First-principles data

According to transition-state theory on rev-vdW-DF2//r²SCAN+rVV10, tetrakis(dimethylamido)hafnium adsorbed on a full inhibitor layer of octylphosphonic acid (bound by OctPO3H2 + OH* → PC8H17O3* + H* + H2O; 5.0 per nm²), less one molecule per cell, on amorphous HfO2 surface with an OH density of 6.7 nm⁻² (lateral cell area: 1.19 nm²) (remark: not checked against measurements; one patch of a glass that a learned potential made; the reference layer relaxed to a lower form; with estimated vibrations) has a log10 of the molecular desorption rate constant in s⁻¹ at 150 °C of 12.4.